Simulation summary

| Crystal | Symmetry | Case | Method | Remark | Result | experiment |
|---|---|---|---|---|---|---|
| alpha-TeO2 | P41212 | P substituting for O, 6.25% P | DSH | doubtful | calculated max. energy gap near EF 1.529 eV | undoped TeO2 (P41212): optical gap 3.5 eV |
| Sc4Co3Ga | P4/mmm | - | r2SCAN | - | net magnetic moment μ 0.15 μB per atom | - |
| Hf2Pd9Bi | P4/mmm | neutral Pd vacancy (site 4 of 4), 24-atom cell, from the pure elements | PBEsol | - | defect formation energy 1.63 eV | - |
| Ir2SnSr2 | C2/c, No. 15 | - | r2SCAN | - | lattice constant a 10.23 Å; unit cell dimension b 6.139 Å; lattice parameter c 8.074 Å; mass density 9.092 g cm⁻³; mean nearest-neighbor separation 2.799 Å; conventional-cell β 102.3 deg | - |
| Pt3Sn4U3 | I-43d, No. 220 | - | r2SCAN | not the ground state | DOS within ~0.4 eV of EF 1.466 states/eV per atom; spin polarization around the Fermi energy 38.27 %; largest atomic spin magnetic moment 2.137 μB | - |
| C6HfNb2Ti3 | C2/m, No. 12 | neutral carbon-site vacancy (site 2 of 2), pure-element reservoirs, 36-atom supercell | HSE06 | doubtful: it includes the strain energy of another functional's geometry | defect formation energy 0.57 eV | - |
| InRh4Se8 | F-43m, No. 216 | - | PBEsol | - | formation energy per atom -0.42 eV per atom | - |
| Al2CuNi2Pt(110) slab | P4mm, No. 99 | thickness t = 8.2 Å | r2SCAN | - | mean nearest-neighbor separation 2.435 Å; slab thickness d between the centres of the outermost atoms 6.448 Å; separation of the closest pair of atoms 2.341 Å | - |
| Cd3Hg2S4Te | Imm2, No. 44 | neutral mercury-site vacancy (next to 4 S), pure-element reservoirs, 30-atom supercell | SevenNet-l3i5 (machine-learned potential) | - | defect formation energy 1.70 eV | - |
| Sc4Zr5 | I4/mmm | - | LDA | - | calculated energy band gap 0.00 eV | - |
| AuMg4PtRh2(10-10) slab | R-3m, No. 166 | thickness t = 6.4 Å | r2SCAN | - | DOS within ~0.2 eV of EF 0.395 states/eV per atom | - |
| Ir5PtSc6(010) slab | Cmmm, No. 65 | thickness t = 13.3 Å | HISS | doubtful: it includes the strain energy of another functional's geometry | γ_surf 2.37 J/m^2 | - |
| MoTa2Ti6(0001) slab | P-3, No. 147 | thickness t = 8.4 Å | EAM (force field) | doubtful | γ_surf 1.88 J/m^2 | - |
| Al4Ga3MgSr2 | C222, No. 21 | lithium on the gallium site (5-fold site), 1 of 9 replaced | HSE12s | - | DOS within ~0.4 eV of EF 0.240 states/eV per atom | - |
| Zr2PdAl | P4/mmm | (110) surface, 8.5 Å film | r2SCAN | - | γ_surf 1.65 J/m^2 | - |
| CsF6KSe | P312, No. 149 | neutral hydrogen in an interstitial position, pure-element reservoirs, 27-atom supercell | LDA | doubtful: it includes the strain energy of another functional's geometry | defect formation energy 2.27 eV | - |
| Co3Sc2Si(10-10) slab | P6_3/mmc, No. 194 | thickness t = 8.6 Å | r2SCAN | doubtful: it includes the strain energy of another functional's geometry | γ_surf 2.07 J/m^2 | - |
| Fe2MnNiPt2(110) slab | P4/mmm, No. 123 | thickness t = 3.8 Å | vdW-DF2 | not the ground state | DOS within ~0.2 eV of EF 0.829 states/eV per atom; spin polarization around the Fermi energy -52.41 %; largest atomic spin magnetic moment 4.128 μB | - |
| Ag3Ga2Sr | P6/mmm, No. 191 | neutral strontium interstitial, pure-element reservoirs, 36-atom supercell | r²SCAN+D4 | - | defect formation energy 2.14 eV | - |
| Pd3Pt4(100) slab | Immm, No. 71 | thickness t = 4.1 Å | r2SCAN | - | DOS within ~0.2 eV of EF 2.389 states/eV per atom | - |
| Bi5S3SbTe6 | - | neutral sulfur-site vacancy (site 2 of 3) in a sheet, calculated in a cell of 30 atoms | LDA | doubtful: the cells may differ in a second way, such as a distortion that only some of them made, so their differences needn't come from the stated change | E_vac − E_VBM 5.16 eV | - |
| Li2LuS4Y | I-4m2, No. 119 | - | PET-OMAD-S (machine-learned potential) | - | bulk elastic modulus 57 GPa | - |
| AsLa4S2Sn | P2/m, No. 10 | lead on the arsenic site, 1 of 4 replaced | PET-MAD-S 1.6 (machine-learned potential) | - | energy of substitution 2.44 eV | - |
| Nb2MoSi2 | P4/mbm | neutral C interstitial, 30-atom cell, from the pure elements | MS0 | doubtful: it includes the strain energy of another functional's geometry | defect formation energy 1.02 eV | - |